PBE+D3(BJ) run on BiSbSeTe2 [C2/m] finished: unit cell dimension a = 19.84 angstrom, cell length b = 4.242 angstrom, lattice parameter c = 7.357 angstrom, mass density = 7.187 g/cm3, average nearest-neighbor distance = 2.996 angstrom, conventional unit-cell parameter β = 97.08 °
GGA-PBE run on (100)-oriented Ge2Ni2Sr surface [I4/mmm], 8.3 Å thick film finished: average DOS within approximately ±0.2 eV of the Fermi level = 0.554 states/eV per atom
GGA-PBE run on (11-20)-oriented C2HfNb surface [R-3m], 4.8 Å thick film finished: average DOS within approximately ±0.2 eV of the Fermi level = 0.562 states/eV per atom
r²SCAN run on Bi2CaIn2Sr7 [Fmm2] finished: E_f = -0.63 eV/atom
RPBE run on CoIrRh2 [Pmm2] finished: total magnetic moment per atom = 0.70 μB/atom
GGA-PBE run on Al7Ca2GaO14 [P1] finished: E_f = -2.91 eV/atom
GGA-PBE run on NTa, film, in (10-10) orientation,, thickness t ≈ 8 Å finished: unit cell dimension a = 2.922 angstrom, cell length b = 5.223 angstrom, average nearest-neighbor distance = 2.094 angstrom, vertical height h between the lowest and highest atoms = 5.643 angstrom
GGA-PBEsol run on CN2Nb2Ta [P3m1], bismuth dopant on a niobium site (BiNb) (next to 6 N), sublattice concentration 1/8 finished: average DOS within approximately ±0.4 eV of the Fermi level = 0.401 states/eV per atom
GGA-PBE run on NiSb2 [Pnnm] finished: average DOS within approximately ±0.2 eV of the Fermi level = 0.428 states/eV per atom
GGA-PBE run on GaF3 [R-3c] finished: static relative permittivity = 6.8
GGA-PBEsol run on β-GaHO2, germanium dopant on a gallium site (GeGa), sublattice concentration 1/8 finished: ΔE_sub = 2.43 eV
SevenNet-0 (machine-learned potential) run on Hf3N5Zr2 [C2/m] finished: E_f = -1.76 eV/atom